Q: What does r²SCAN give for TbNiBi (F-43m)?
A: The magnetic moment is 2.00 Bohr magnetons per atom.

Q: What does LDA give for KBaP (F-43m)?
A: The bulk modulus B$_{0}$ is 33 GPa.

Q: What does HSE06 give for MgInF$_{5}$ (Immm)?
A: The theoretical E$_{g}$ is 6.11 eV.

Task: estimate the PBEsol+DMFT result for Fe$_{2}$Pt$_{7}$ (P-31m) (+0.5% axial strain in the [0001] direction).
Answer: largest lasting magnetic moment of any d shell in the paramagnetic regime 2.823 Bohr magnetons and maximum equal-time d-shell moment 2.977 Bohr magnetons

Task: estimate the r²SCAN result for Ag$_{3}$GeF$_{7}$ (R3m) (at the lattice parameters of Ag$_{3}$TiF$_{7}$).
Answer: reflectivity at 589 nm 8.691 %, refractive index n (λ = 589 nm) 1.829, k at 589 nm 0.094, refractive index n (λ = 193 nm) 1.691 and k at 193 nm 0.258

Q: What does PET-OMAD-S (machine-learned potential) give for Pb$_{5}$SnSe$_{6}$ (P-3m1) (+2% axial strain in the [0001] direction)?
A: The ΔE vs. the undeformed cell is 1.065 meV per atom and the uniaxial normal stress (compression negative) is 0.609 GPa.

Task: estimate the PBEsol result for YCuO3 (R-3c) (+1.6% biaxial strain in the (0001) plane, other dimensions held).
Answer: DOS within ~0.2 eV of E$_{F}$ 0.265 states/eV per atom, ΔE vs. the undeformed cell 6.788 meV per atom and ⟨σ$_{∥}$⟩ (tension positive) 7.047 GPa

Q: What does HSE12s+SOC give for Ta6FeP2 (P-62m)?
A: The DOS within ~0.2 eV of E$_{F}$ is 0.562 states/eV per atom.

Task: estimate the r²SCAN result for BaIr$_{2}$BAs (I4mm) (+3.6% shear, axes [110] and [001]).
Answer: theoretical E$_{g}$ 0.00 eV

Task: estimate the optB88-vdW result for SbBSe (R-3m).
Answer: DOS within ~0.2 eV of E$_{F}$ 0.137 states/eV per atom

Q: What does PBEsol give for Cu$_{2}$Ge$_{2}$PBi$_{3}$ (C2)?
A: The DOS within ~0.2 eV of E$_{F}$ is 0.221 states/eV per atom.

Q: What does MACE-MPA-0 (machine-learned potential) give for In$_{2}$Ga$_{2}$GeO$_{8}$ (C2/m)?
A: The atomic volume is 13.0 A^3/atom.